vanadium difluoride (VF₂) in P4₂/mnm, substitutional H impurity at the F site (H_F), (001)-oriented, in-plane biaxial strain of +0.5%, 1 of 16 sites doped by DFT-PBEsol => ΔE_sub 4.05 eV
TiMoN in P31m by DFT-PBE => electronic DOS in a window of about ±0.4 eV centered on the Fermi energy 0.505 states/eV per atom
perovskite lanthanum lutetium oxide by DFT-PBE => atomic volume 14.7 Å³ per atom
indium(II) telluride (InTe) in I4/mcm, (1 0 1) facet, 10.8 Å thin film by DFT-r2SCAN (remark: doubtful: it includes the strain energy of another functional's geometry) => surface formation energy 0.38 J/m2
ordered Hf₀.₅Zr₀.₅S₂ in C2/m, nanosheet, 3-layer slab by DFT (LDA) => theoretical E_g 0.87 eV
TaVO₄ in Cmmm, substitutional Cl impurity at the O site (Cl_O) (next to 1 Ta and 2 V), 12.5% Cl substitution by DFT-HSE06 (remark: doubtful: the cells may differ in a second way, such as a distortion that only some of them made, so their differences needn't come from the stated change) => total spin moment per cell 1.001 μB, largest local spin magnetic moment μ_spin 0.474 μB
ordered Ga₀.₂Al₀.₈As(1 0 0) surface in Imm2, 4.0 Å thin film by DFT (LDA) (remark: doubtful: it includes the strain energy of another functional's geometry) => surface formation energy 0.74 J/m2
Cs₄AgAu₃O₄ in Fmm2 by r2SCAN+rVV10 => atomic volume 26.1 Å³ per atom
ordered Ga₀.₇₅Al₀.₂₅As(112̄0) surface in R3m, 6.0 Å thin film by DFT (LDA) => theoretical E_g 0.18 eV [experimental value: Ga0.75Al0.25As (alloy, F-43m): band gap = 1.81 eV (film, 300 K, direct, reflectivity)]
beta-manganese(IV) oxide in P4₂/mnm by PW91 (remark: not the ground state) => theoretical E_g 0.00 eV [experimental value: band gap = 0.25 eV (pyrolusite)]
GeS, Te substituting for S in a sheet, 1 in 16 by DFT-PBEsol => electron affinity χ 3.34 eV
BiAsF10 in P4/m by PBE+D3(BJ) => ΔH_f -1.85 eV atom⁻¹
Mg₃ZnSO₃ in Amm2 by LDA (VWN) (remark: doubtful: it includes the strain energy of another functional's geometry) => energy of mixing ΔE_mix (reference states: Mg₃ZnO₄ and Mg₃ZnS₄, both in space group Cmmm) 202.8 meV atom⁻¹
Sn3Ge3N8 in Pm, neutral N vacancy (site 2 of 8), 28-atom cell, from the pure elements by DFT-PBEsol => defect formation energy 1.84 eV
A15 Nb₃Ga in Pm3̄n, substitutional W impurity at the Nb site (WNb), sublattice concentration 1/24 by DFT-r2SCAN => electronic DOS in a window of about ±0.4 eV centered on the Fermi energy 1.153 states/eV per atom
CuGaAsCl(0 1 0) surface in Cc, 3.9 Å thin film by DFT-PBE => IP 5.66 eV